Calculations on a freestanding (11-20) thin film (t = 0.2 nm) of Ni2Al3 in P-3m1, No. 164 (1-atomic-layer slab, [1-100] transport direction, 300 K) with RPBE on rescaled r²SCAN geometries (remark: not checked against measurements) yield a ballistic conductance per unit width at E − E_F = -0.2 eV of 2.10 G₀/nm, a ballistic conductance per unit width at E − E_F = -0.1 eV of 2.70 G₀/nm, a ballistic conductance per unit width at E − E_F = +0.1 eV of 2.99 G₀/nm and a ballistic conductance per unit width at E − E_F = +0.2 eV of 2.94 G₀/nm.